Simulation summary

When the precursor complex in the gas-phase ligand metathesis of TaF5 with Al(C2H5)3 giving Ta(C2H5)F4 and Al(C2H5)2F (singlet state) is calculated with ωB97X-D3(BJ), the Ta–F distance (bond broken in the reaction) is 1.94 Å, the Ta-F MBO (bond broken on reaction) is 0.77, the Al–C distance (bond broken in the reaction) is 2.00 Å, the Al-C MBO (bond broken on reaction) is 0.96, the Ta–C distance (bond formed in the reaction) is 3.72 Å and the bond order (Mayer) of the Ta–C bond formed on going from reactants to products is 0.00.

We ran ωB97X-D3(BJ) on gaseous W(vinyl)Cl5⁻ (doublet, anion of: pentachloro(vinyl)tungsten) and found that its widest Cl–W–Cl angle is 176 deg.

We ran B2GP-PLYP-D3(BJ)//ωB97X-D3(BJ) on gaseous RhBr4 (name: rhodium tetrabromide) (remark: not checked against measurements; a ground state's spin is unsure) and found that its EA (adiabatic) is 4.11 eV and its anion VDE is 4.59 eV.

When the point defect Co_Mg in MgO (most stable configuration of each charge state) is calculated with DFT-HSE06 (remark: the supercell may bias an open shell's anisotropy; a doubtful electronic state; not checked against measurements), the change in defect formation energy at -1.5% volumetric strain under hydrostatic deformation, charge state 0 is 11 meV, the change in defect formation energy at +1.5% volumetric strain under hydrostatic deformation, charge state 0 is -10 meV, the formation enthalpy change of the defect in charge state 0 with -2% equibiaxial strain in the (001) plane is 20 meV, the formation enthalpy change of the defect in charge state 0 with +2% equibiaxial strain in the (001) plane is -19 meV, the strain-induced shift in formation energy for charge state q = 0, uniaxial stress along [110], ε = -1% is 5 meV and the strain-induced shift in formation energy for charge state q = 0, uniaxial stress along [110], ε = +1% is -6 meV.

We ran DFT-r2SCAN on vacancy-compensated Cr-doped Pca2₁ ZrO2, Cr on 6.25% of cation sites and vacancies on 1.56% of O sites (fully relaxed, one Zr30Cr2O63 special quasirandom structure (SQS), single-domain, x_1 along the long axis and x_3 along P, with P referenced to fluorite) (remark: not checked against measurements) and found that its 33 component of the piezoelectric strain tensor d is -2.7 pm/V, its 31 component of the piezoelectric strain tensor d is -3.1 pm/V, its 32 component of the piezoelectric strain tensor d is -2.3 pm/V, its 15 component of the piezoelectric strain tensor d is -3.6 pm/V, its 24 component of the piezoelectric strain tensor d is 7.6 pm/V and its film piezoelectric modulus d33,f under substrate clamping, along c is -4.29 pm/V.

We ran r²SCAN+rVV10 on bixbyite-type In2O3(111) prehydroxylated with 3.4 OH/nm² in bridge sites, after uptake of 3.4 HCl/nm² (cell area 1.78 nm²) (remark: a rebuilt layer, which a real surface needn't reach; from a provisional projection) and found that its mean ICOHP per H-O bond, added H with 1 O neighbors is -9.02 eV and its average H–O ICOBI of added H atoms coordinated to 1 O is 0.76.

When the reaction CH2NH2* → CHNH2* + H* on Ni/Si-terminated NiSi(111) is calculated with r²SCAN+rVV10//rev-vdW-DF2 (remark: the same calculation in rev-vdW-DF2 missed its lab check), the activation energy from the adsorbed reactant is 1.41 eV.

When an ordered monolayer of the thiol C12H23F3S (R-SH → RS* + ½ H2, R = 12,12,12-trifluorododecyl) on adsorbate-free Cu(111) surface (Γ = 3.64 molecules nm⁻², 1/cell) is calculated with optB88-vdW on rev-vdW-DF2 geometries (remark: this kind of calculation missed its lab check; without the metal adatoms that real thiolates bind; such changes were mostly too negative; noisy by about 0.05 eV), the work function difference (coated minus uncoated) is 0.32 eV.

We ran B2GP-PLYP-D3(BJ)//ωB97X-D3(BJ) on the gas-phase dissociative ionization e⁻ + ZrCp(NH2)2 → Zr(NH2)2 + Cp⁺ + 2 e⁻ (remark: not checked against measurements; a ground state's spin is unsure) and found that its E_th (thermochemical, 0 K) is 12.97 eV.

When the aqueous cleavage of the Si-O bond of Si(CH3)(OH)2-OSiH3 (a cluster model of a low-k organosilicate) by H3PO4 (3 further explicit waters, etchant at 1 mol/L, associative path) is calculated with LC-ωPBE-D3(BJ)/SMD//B3LYP-D4 (remark: this method missed its lab check; the change with temperature is unreliable), the log10 of the pseudo-first-order Eyring rate constant per bond in s⁻¹ at 80 °C and 1 mol/L etchant is -1.2 and the log10 of the pseudo-first-order Eyring rate constant per bond in s⁻¹ at 160 °C and 1 mol/L etchant is -0.6.

We ran ωB97M-V//ωB97X-D3(BJ) on the gas-phase dissociative electron attachment e⁻ + Nb(NH2)2 → Nb(NH2) + NH2⁻ (remark: not checked against measurements) and found that its E_th (thermochemical, 0 K) is 3.34 eV.

When beta-brass (CuZn) [Pm-3m] (r2SCAN structure) is calculated with HSE06 + Boltzmann transport with a constant mean free path (remark: not checked against measurements), the transverse ordinary magnetoresistance Δρ/ρ_0 (three-axis mean, B × mean free path = 100 T·nm) is 0.80 %, the transverse ordinary magnetoresistance Δρ/ρ_0 (three-axis mean, B × mean free path = 1000 T·nm) is 14 %, the longitudinal orbital MR (three-axis average, field × mean free path = 100 T nm) is 0.12 % and the longitudinal orbital MR (three-axis average, field × mean free path = 1000 T nm) is 5.6 %.